r2SCAN with HSE06 band edges run on YSi₃N₅ (P2₁2₁2₁), substitutional zirconium on the yttrium site finished: E(−2/−3) - E_VBM = 4.76 eV, E_CBM - E(−2/−3) = 0.38 eV
DD-RSH-CAM run on ordered BaSe₀.₂₅S₀.₇₅ (Cmmm), substitutional potassium on the barium site, site 4g at 0.24 0 0 (remark: further charges may be stable) finished: E(+1/−1) - E_VBM = 0.60 eV, E_CBM - E(+1/−1) = 3.11 eV
r2SCAN with HSE06 band edges run on BaAgSeF (P4/nmm), silver-on-barium antisite defect finished: E(0/−1) - E_VBM = 0.07 eV, E_CBM - E(0/−1) = 2.19 eV
r2SCAN+rVV10 with HSE06 band edges run on Ag2InGaSe4 (I-4), Se vacancy (remark: further charges may be stable) finished: E(+2/0) - E_VBM = 0.26 eV, E_CBM - E(+2/0) = 0.92 eV, E(0/−1) - E_VBM = 1.12 eV, E_CBM - E(0/−1) = 0.06 eV
DD-RSH-CAM run on Bi4SeS5 (C2/m), Se vacancy (remark: further charges may be stable) finished: E(+2/0) - E_VBM = 0.37 eV, E_CBM - E(+2/0) = 0.53 eV
HSE06 hybrid DFT run on ordered ZnTe₀.₅S₀.₅ (Cm), sulfur vacancy, site 2a at 0.92 0 0.28 finished: E(+2/0) - E_VBM = 0.93 eV, E_CBM - E(+2/0) = 1.17 eV, E(0/−2) - E_VBM = 1.62 eV, E_CBM - E(0/−2) = 0.48 eV
r2SCAN with HSE06 band edges run on BaLu₂O₄ (Pnma), oxygen vacancy, site 4c at 0.07 0.25 0.57 (remark: further charges may be stable) finished: E(+2/+1) - E_VBM = 2.95 eV, E_CBM - E(+2/+1) = 1.74 eV, E(+1/0) - E_VBM = 4.05 eV, E_CBM - E(+1/0) = 0.64 eV
HSE06 hybrid DFT run on Zn₂GaPN₄ (I4̄), gallium-on-zinc antisite defect, site 2a at 0 0 0 finished: E(+1/0) - E_VBM = 3.84 eV, E_CBM - E(+1/0) = 0.04 eV
r2SCAN with HSE06 band edges run on tilasite (CaMg(AsO₄)F), substitutional nitrogen on the oxygen site, site 8f at 0.11 0.22 0.62 finished: E(0/−1) - E_VBM = 2.93 eV, E_CBM - E(0/−1) = 3.39 eV
r2SCAN+rVV10 with HSE06 band edges run on AgMgGaSe₃ (Cm), substitutional fluorine on the selenium site, site 2a at 0.5 0 0.72 finished: E(+1/−1) - E_VBM = 0.92 eV, E_CBM - E(+1/−1) = 0.38 eV
r2SCAN meta-GGA run on alpha-Al2O3 (R-3c), Ga on Al's site next to interstitial O (remark: some electrons of Ga_Al–O_i(-4) may be the host's own; Ga_Al–O_i(-4) may not be converged) finished: E(−2/−4) - E_VBM = 6.82 eV
DD-RSH-CAM run on MgCd3Te4 (P-43m), Te vacancy (remark: further charges may be stable) finished: E(+2/0) - E_VBM = 1.35 eV, E_CBM - E(+2/0) = 1.11 eV, E(0/−2) - E_VBM = 2.18 eV, E_CBM - E(0/−2) = 0.28 eV